## one Cr atom on free-standing monolayer 1H-MoTe2 with one Te vacancy in the upper face, at the transition state for passing through
r2SCAN+rVV10 results
height above the sheet's mid-plane: -1.53 Å
Bader charge of Cr: 0.53 e
Hirshfeld moment of Cr: 3.37 μB
net spin moment: 4 μB
shortest Cr-Te distance: 2.46 Å
shortest Cr-Mo distance: 2.60 Å

## baddeleyite-type HfO$_2$, cobalt substitutional on hafnium, charge 0, spin 5/2, about C1 symmetry, nucleus: O with 1 Co at 2.11 Å and 3 Hf at 2.14 to 2.26 Å, 2.11 Å from the atom with the most spin
r2SCAN on HSE06 geometries results
remark: a lower, rearranged state exists; in a test radical the isotropic part was over 25% off the all-electron value
isotropic ¹⁷O hyperfine coupling a: -10.3 MHz
axial ¹⁷O hyperfine coupling b (A∥ = a + 2b): -3.59 MHz

## Au$_2$TiAl intermetallic in No. 225, r2SCAN-optimized geometry
r2SCAN + SOC + Boltzmann transport with a constant mean free path results
remark: the same calculation in r2SCAN missed its lab check; the lattice has imaginary phonons at 295 K in one or more functionals
ordinary weak-field Hall coefficient at 295 K (negative if electron-like): -3.88 ×10⁻¹⁰ m³/C

## RhAl intermetallic in No. 221, random distribution of Cu on the Al sublattice, Al-site fraction 6%, overall site fraction 2.8/100
DFT-PBEsol results
density: 8.37 g/cm³
volume change from the perfect crystal with as many sites (uncertain by 0.5 points or more): -0.2 %

## pristine copper (111) substrate, O atom (bonded to C, and to Cu of the surface; accepting an H bond from O) of intact adsorbed acetylacetone (enol), adsorbed at an areal density of 1.14/nm²
r2SCAN ΔSCF on r2SCAN+rVV10 geometries results
remark: not checked against measurements
core-level O 1s binding-energy shift (relative to O bonded to C in gaseous Hacac, after adding the adsorbate-free surface's work function): -1.03 eV
initial-state part of the O 1s shift (relative to O bonded to C in gaseous Hacac, after adding the adsorbate-free surface's work function): 1.63 eV
final-state (screening) part of the O 1s shift (relative to O bonded to C in gaseous Hacac, after adding the adsorbate-free surface's work function): -2.66 eV

## gaseous AsH2I, name: iodoarsine
r2SCAN-D4//ωB97X-D3(BJ) results
remark: this method's mean absolute error is over its lab check's limit
vertical ionization energy: 9.14 eV

## amorphous Ga-Zn oxide (Ga:Zn = 1:2), O atom (bonded to 2 Ga and 2 Zn; 2.52 Å from the defect) at an O vacancy holding one H (charge -1; as H on metal; the missing O was bonded to 1 Ga and 3 Zn; nearest metals Zn at 1.5 Å, Zn at 1.6 Å, Zn at 1.8 Å, Zn at 2.0 Å and Zn at 3.3 Å)
LAK on r2SCAN geometries results
remark: such values missed their lab check; a learned potential made the glass; metals trap two of the electrons, and in HSE06 such forms are almost never as stable as charge +1
quadrupole coupling C_Q of ¹⁷O: -2.69 MHz

## gaseous PtBr(CO)2, name: bromodicarbonylplatinum
ωB97M-V//ωB97X-D3(BJ) results
change in the cation's energy on relaxing from the neutral's geometry: -0.34 eV
change in the anion's energy on relaxing from the neutral's geometry: -0.78 eV

## Al$_3$Ta intermetallic in No. 139, tetragonal D0_22, Ta excess of 0.2 at.%
r2SCAN + transition-state theory with r2SCAN vibrations results
remark: this method missed its lab check on diffusion in compounds; a lower path may exist
Arrhenius activation energy at 300 °C of the net-transport (not tracer) diffusivity of whole formula units (in the basal plane): 2.56 eV
log10 of the net-transport (not tracer) diffusivity of whole formula units in cm²/s at 100 °C (in the basal plane): -38.5
log10 of the net-transport (not tracer) diffusivity of whole formula units in cm²/s at 300 °C (in the basal plane): -26.4
log10 of the net-transport (not tracer) diffusivity of whole formula units in cm²/s at 400 °C (in the basal plane): -23.1
prefactor of the net-transport (not tracer) diffusivity of whole formula units (in the basal plane): 0.0001 cm²/s
activation volume of the net-transport (not tracer) diffusivity of whole formula units (in the basal plane): 0.82 atomic volumes

## a-InZnO (In:Zn = 1:3), O atom (bonded to 1 In and 3 Zn; 3.06 Å from the defect) (the higher in coupling of 2 such) at an O vacancy (charge +2; the missing O was bonded to 1 In and 3 Zn; nearest metals In at 2.1 Å, Zn at 2.3 Å, Zn at 2.7 Å, Zn at 3.1 Å and Zn at 3.2 Å)
HSE06 on r2SCAN geometries results
remark: such values missed their lab check; a learned potential made the glass
quadrupole coupling C_Q of ¹⁷O: 3.16 MHz

## gas-phase reaction InMe3(thf) → InMe3 + THF, thf: tetrahydrofuran
a collision-limit estimate on ωB97M-V//PBE0-D3(BJ) results
remark: not checked against measurements
log10 of an upper bound on the high-pressure rate constant in s⁻¹ (200 °C): 11.7
log10 of an upper bound on the high-pressure rate constant in s⁻¹ (300 °C): 12.8

## gaseous WHCl5⁻, doublet, anion of: pentachlorohydridotungsten
ωB97X-D3(BJ) results
largest Cl-W-H angle: 158 degrees